Formula  Space group  Case  Method  Remark  Phonon frequency at 50% thermal conductivity accumulation [THz]  Phonon mean free path ℓ at which the normalised accumulated κ is 50% [nm]
zinc-blende GaSb  F-43m  interstitial H, charge +1, no free-carrier scattering, 1e20 defects/cm³, 300 K, relaxation-time approximation  r2SCAN + T-matrix and Boltzmann transport  this method missed its lab check on dopants that give free carriers; the defect's scattering is probably a little low; rough, as an atom is too loosely held to be harmonic  1.1  540